r2SCAN gives La2HfRh4As3 (P-4m2) a product of resistivity and electron mean free path along the least favourable axis of 45.1 ×10⁻¹⁶ Ω m².
r2SCAN predicts that Na4Cd3PaO8 (R-3m) has a product of resistivity and electron mean free path along the least favourable axis of 957 ×10⁻¹⁶ Ω m² and a degree of transport spin polarisation of -100 %.
r2SCAN predicts that Hf2PtAu3 (P4mm) has a 5d orbital population per Hf atom (occupied states) of 3.1, a barycentre of the filled part of the Hf 5d band referenced to the Fermi energy of -3.42 eV, a 5d orbital population per Pt atom (occupied states) of 9.0, a barycentre of the filled part of the Pt 5d band referenced to the Fermi energy of -3.63 eV, a 5d orbital population per Au atom (occupied states) of 9.5 and a barycentre of the filled part of the Au 5d band referenced to the Fermi energy of -5.55 eV.
r2SCAN gives Rb2Cu4Cm4S9 (C2/m) an occupied Cm 5f band center relative to the VBM of -2.98 eV, a 3p orbital population per S atom (occupied states) of 4.8 and a centroid of the occupied S 3p PDOS (E_VBM = 0) of -3.22 eV.
r2SCAN gives SrMgZnSn2 (I-4m2) a magnitude of e²qQ/h at the Mg site of 3.35 MHz, a position of the highest-frequency peak in the magnesium NQR spectrum of 1.01 MHz, a principal EFG component Vzz at the Zn site of -0.87 ×10²¹ V/m², an electric field gradient asymmetry η at the zinc nucleus of 0.00, a magnitude of e²qQ/h at the Zn site of 2.56 MHz and a position of the highest-frequency peak in the zinc NQR spectrum of 0.768 MHz.
r2SCAN+rVV10 gives TlBiS2 (R-3m) an effective hole mass parallel to the ab plane of 0.22 m_e and a mh* along c of 0.33 m_e.
r2SCAN gives AuGe2 (Pnnm) a heat of formation of 0.08 eV per atom.
r2SCAN gives Zr2Pt2GaBi (I-42d) a mn* parallel to the (001) plane of 0.83 m_e and an effective electron mass in the c direction of 1.2 m_e.
r2SCAN+rVV10 gives La6TeSe2S3 (C2/m) an ε′(633 nm) of -2.2 and an ε2 at 633 nm of 2.5.
r2SCAN+rVV10 shifted to the HSE06 gap predicts that C10H9ClN2O (P-1) has a refractive index at 589 nm for light polarized at 20° to b of 1.54, a n(589 nm) at 24° from the a axis of 1.97 and a refractive index (589 nm, 31° from c) of 2.10.
r2SCAN+rVV10 gives NaTl2SrBr5 (Cmc2_1) a ⟨q_Bader⟩(Na) of 0.86 e, a ⟨q_Bader⟩(Tl) of 0.70 e, a ⟨q_Bader⟩(Sr) of 1.58 e and a ⟨q_Bader⟩(Br) of -0.77 e.
r2SCAN+rVV10 predicts that Ba2LaSe3 (P-3m1) has a Ba 5d partial density of states at the Fermi level per eV per Ba atom of 0.29, a La 5d partial density of states at the Fermi level per eV per La atom of 0.92, a La 4f partial density of states at the Fermi level per eV per La atom of 0.15 and a Se 4p partial density of states at the Fermi level per eV per Se atom of 0.038.
r2SCAN gives HfZr2Rh2PdAl3 (Amm2) a single-crystal elastic constant C11 of 176 GPa, a single-crystal elastic constant C12 of 143 GPa, a single-crystal elastic constant C13 of 142 GPa, a single-crystal elastic constant C22 of 235 GPa, a single-crystal elastic constant C23 of 103 GPa and a single-crystal elastic constant C33 of 235 GPa.
r2SCAN+rVV10 shifted to the HSE06 gap gives CsSm2Ag3Te5 (Cmcm) a static index of refraction (electronic only) of 2.91, a high-frequency dielectric constant ε∞ of 8.49, a 589 nm refractive index of 3.67, a double refraction at long wavelengths of 0.175, an optical birefringence at 589 nm of 0.201 and an energy at which direct absorption first reaches 1 per micrometre of 2.04 eV.
r2SCAN predicts that Ag2Au8Sb (P4/mmm) has a product of resistivity and electron mean free path along the least favourable axis of 13.2 ×10⁻¹⁶ Ω m².
r2SCAN gives Ba2SrCaRh (P4/mmm) a heat of formation of -0.14 eV per atom.
r2SCAN gives Ba2Ag2Ga (C2/m) a d(log moment)/d(log volume) of 0.56 and a bulk modulus of 27.5 GPa.
r2SCAN predicts that Ca2Mg2NiAs3 (P63/mmc) has a Bader volume averaged over Ca sites of 14.0 Å3, a Bader volume averaged over Mg sites of 6.5 Å3, a Bader volume averaged over Ni sites of 18.1 Å3 and a Bader volume averaged over As sites of 37.8 Å3.
r2SCAN+U gives Fe3Ti(PO4)6 (R3) a saturation magnetization of 0.50 T and a DOS spin polarization at EF of -100 %.
r2SCAN gives Cu5Sn (C2/m) a spectral extent of optical hyperbolicity of 0.00 eV and an average interband ε₂ between 800 and 2500 nm of 22.
r2SCAN predicts that SrPd2Si2 (I4/mmm) has an ε′(633 nm) of -8.8 and an ε2 at 633 nm of 8.8.
HSE06 gives C12H18ClIrO (P-1) a theoretical band gap of 3.99 eV.
r2SCAN gives 6H-Ba3ZnIr2O9 a Bader volume averaged over Ba sites of 21.7 Å3, a Bader volume averaged over Zn sites of 8.4 Å3, a Bader volume averaged over Ir sites of 10.9 Å3 and a Bader volume averaged over O sites of 12.1 Å3.
r2SCAN+rVV10 gives C10H12N8O4 (C2/c) an effective mass of holes in the b direction of 8.4 m_e.
r2SCAN predicts that Cu2Au (Cmcm) (remark: metallic, and in good metals electrons carry most of the heat) has a Wiedemann–Franz estimate of κe at T = 300 K of 210 W m⁻¹ K⁻¹, a K/G of 3.88, a longitudinal wave speed cL of 4.02 km/s, a transverse sound velocity of 1.76 km/s, a mean sound speed of 1.99 km/s, a characteristic Debye temperature Θ of 248 K and a minimum phonon thermal conductivity of 0.74 W m⁻¹ K⁻¹.
r2SCAN+U predicts that Sr2Mn(PO4)(P2O7) (P21/c) has a θCW of 7.9 K.
r2SCAN predicts that Zr3Ni4As4 (I-42m) has a 4p orbital population per As atom (occupied states) of 3.9 and a centroid of the occupied As 4p PDOS (E_VBM = 0) of -3.48 eV.
r2SCAN+U+rVV10 predicts that K2AgCu2Cl6 (C2/m) has a DOS at EF of 0.24 per eV per atom.
r2SCAN predicts that La4Pd3Si (Pmm2) has a single-crystal elastic constant C44 of 23.0 GPa, a single-crystal elastic constant C55 of 12.9 GPa and a single-crystal elastic constant C66 of 26.1 GPa.
r2SCAN+rVV10 predicts that C30H40S2 (P-1) has an electron density-of-states effective mass of 3.3 m_e, an effective density of states at the conduction band edge at 300 K of 1.5e+20 per cm³, an energy distance from the lowest conduction band to the next of 0.46 eV, an effective mass (holes) of 2.8 m_e, a m*_DOS,h of 4.6 m_e and an effective density of states in the valence band at 300 K of 2.5e+20 per cm³.
r2SCAN+U predicts that Nd2NiMnO6 double perovskite has a magnitude of e²qQ/h at the Mn site of 3.43 MHz and a position of the highest-frequency peak in the manganese NQR spectrum of 0.959 MHz.
r2SCAN gives IrPt7 (Fm-3m) a single-crystal elastic constant C11 of 362 GPa, a single-crystal elastic constant C12 of 247 GPa and a single-crystal elastic constant C44 of 80.6 GPa.